## Pt2Cu3 [I4/mmm]
HSEsol results
bulk modulus: 197 GPa

## Co$_{4}$Pt$_{5}$Cu [P4/mmm, no. 123]
EAM (force field) results
bulk modulus: 227 GPa

## PbSiGe$_{2}$ [Pmm2, no. 25]
MACE-MPA-0 (machine-learned potential) results
bulk modulus: 47 GPa

## Zn$_{6}$Se$_{4}$TeS [C222, no. 21]
SevenNet-l3i5 (machine-learned potential) results
bulk modulus: 57 GPa

## VMoP$_{2}$ [P6$_{3}$/mmc, no. 194], constrained to the MnMoP$_{2}$ lattice
PET-OMat-S (machine-learned potential) results
bulk modulus: 209 GPa

## K$_{2}$YBiS$_{4}$ [P2/m, no. 10]
DFT (r2SCAN) results
bulk modulus: 45 GPa

## Mg3Ni2In2 [R-3m]
hybrid DFT (HSE06) results
bulk modulus: 74 GPa

## RbTlHg2Sb2 [P-3m1], on the lattice of CsTlHg2Sb2
vdW-DF2 results
bulk modulus: 15 GPa

## TaNi$_{7}$ [Fm$\bar{3}$m, no. 225]
SevenNet-0 (machine-learned potential) results
bulk modulus: 211 GPa

## InCr4NiSe8 [F-43m]
MACE-MPA-0 (machine-learned potential) results
bulk modulus: 65 GPa

## BaZrN2 [I-42d]
DFT (r2SCAN) results
bulk modulus: 86 GPa

## Ag$_{2}$CuAl$_{9}$ [C2/m, no. 12]
DFT (PBEsol) results
bulk modulus: 95 GPa